Computed values

## TaSiC2 (No. 186)
SevenNet-0 (machine-learned potential) results
remark: doubtful: it relaxed to a cell whose proportions differ from the given one's by over 8%
energy of formation: -0.15 eV per atom

## Sc2YN3 (No. 139), (001) biaxial strain, ε = +1.6%
PET-OMat-S (machine-learned potential) results
energy relative to the unstrained cell: 7.222 meV/atom
mean in-plane stress, positive in tension: 5.487 GPa

## Cu2CN2 (No. 139)
MACE-MPA-0 (machine-learned potential) results
energy of formation: 0.32 eV per atom

## Mg3Sn2O5 (No. 139)
DFT (PBEsol) results
remark: without LO-TO splitting
top optical phonon: 602 cm⁻¹

## CoNi4Al5 (No. 123), uniaxial strain ε = +0.5% along [100]
DFT (PBEsol) results
lattice constant c: 14.36 Å
density: 6.108 g/cm³
mean distance to the nearest neighbour: 2.471 Å
shortest distance from Al to its first shell of neighbours: 2.460 Å
longest distance from Al to its first shell of neighbours: 2.480 Å
mean transverse strain: -0.176 %

## TbFe2SnO6 (No. 38)
PBE+U results
volume: 13.3 Å³ per atom

## Ba2NF (No. 164), (0001) biaxial strain, ε = +1.5%
DFT (PBEsol) results
theoretical smallest direct gap: 1.525 eV

## BaCaCd2O4 (P4/mmm)
MACE-MPA-0 (machine-learned potential) results
volume: 16.5 Å³ per atom

## hexagonal CdTe
MS2 results
shear modulus (Hill average): 13.79 GPa
Young's modulus (Hill average): 37.17 GPa
elastic constant C11: 60.05 GPa
elastic constant C12: 33.49 GPa
elastic constant C13: 27.12 GPa
observed: CdTe (F-43m): shear modulus = 14 GPa (polycrystal, 298 K), Young's modulus = 37.3 GPa

## NbRuCoAl (No. 99), uniaxial strain ε = +2% along [001]
SevenNet-0 (machine-learned potential) results
remark: doubtful: it relaxed to a cell whose proportions differ from the given one's by over 8%; without LO-TO splitting
top optical phonon: 309 cm⁻¹

## AlGa2N3 (No. 36), uniaxial strain ε = +2.4% along [010]
DFT (PBEsol) results
static permittivity: 9.9

## GeSiAs2Cl2 (No. 5)
HSE06@PBE results
theoretical smallest direct gap: 1.791 eV

## cubic Li3Bi
vdW-DF-C09 results
shear modulus (Hill average): 24.67 GPa
Young's modulus (Hill average): 58.35 GPa
elastic constant C11: 43.19 GPa
elastic constant C12: 24.39 GPa
elastic constant C44: 45.98 GPa

## Cs3RbPt2Cl12 (No. 115)
DFT (PBE) results
lattice constant a: 7.434 Å
lattice constant c: 10.50 Å
density: 3.719 g/cm³
mean distance to the nearest neighbour: 2.654 Å
shortest distance from Pt to its first shell of neighbours: 2.350 Å
longest distance from Pt to its first shell of neighbours: 2.355 Å

## Eu3GaO (No. 221)
DFT (PBE) results
remark: doubtful
density of states within about 0.2 eV of the Fermi level: 2.006 states/eV per atom
spin polarisation near the Fermi level: 55.73 %

## CsCuVN2 (No. 115)
DFT (PBEsol) results
remark: doubtful
net moment: 0.07 μB per atom

## RuSi2 (No. 225), with the lattice vectors of CoSi2
CHGNet 0.3.0 (machine-learned potential) results
lowest optical phonon at the zone centre (negative if imaginary): 89.45 cm⁻¹

## Er3CrRh2 (Fd-3m)
DFT (PBE) results
energy of formation: -0.43 eV per atom

## Mn3InC (No. 221), with the lattice vectors of Ti3InC
DFT (PBE) results
net moment: 1.93 μB per atom

## NaLiNb2O6 (No. 146)
HSE06@PBE results
theoretical smallest direct gap: 5.164 eV

## Na13AgNi2O9 (P3)
r2SCAN meta-GGA results
net moment: 0.16 μB per atom

## Ga3AlN4 (No. 6), (001) biaxial strain, ε = -3%
DFT (PBE) results
lattice constant a: 5.038 Å
lattice constant b: 3.099 Å
lattice constant c: 5.638 Å
density: 5.511 g/cm³
mean distance to the nearest neighbour: 1.909 Å
shortest distance from Al to its first shell of neighbours: 1.876 Å

## Ag6TeSe5 (No. 156), (0001) biaxial strain, ε = -4.5%
DFT (PBE) results
volume: 25.5 Å³ per atom

## TiCoAl2 (No. 225), with the lattice vectors of FeCoAl2
DFT (PBE) results
theoretical band gap: 0.00 eV

## ZrN (P63/mmc)
DFT (PBE) results
density of states within about 0.2 eV of the Fermi level: 0.264 states/eV per atom

## AuSbPCl (No. 156), with the lattice vectors of AuSbAsCl
r2SCAN+rVV10 results
remark: doubtful
density of states within about 0.2 eV of the Fermi level: 0.354 states/eV per atom

## HgCdSTe (No. 160)
PET-OMat-S (machine-learned potential) results
bulk modulus: 38 GPa

## BaMn2SnO6 (P4/mmm)
PET-OMat-S (machine-learned potential) results
bulk modulus: 141 GPa

## TaMo2N3 (No. 194)
PBE+SOC results
volume: 10.4 Å³ per atom

## Nb2InC MAX phase (P63/mmc)
r2SCAN meta-GGA results
density of states within about 0.2 eV of the Fermi level: 0.428 states/eV per atom

## PtNiAl4 (No. 97)
MACE-MPA-0 (machine-learned potential) results
shear modulus (Hill average): 52.51 GPa
Young's modulus (Hill average): 139.6 GPa
elastic constant C11: 210.6 GPa
elastic constant C12: 141.2 GPa
elastic constant C13: 69.00 GPa
elastic constant C33: 246.4 GPa

## Sc3In3AlN7 (No. 8)
MACE-MPA-0 (machine-learned potential) results
lowest optical phonon at the zone centre (negative if imaginary): 89.71 cm⁻¹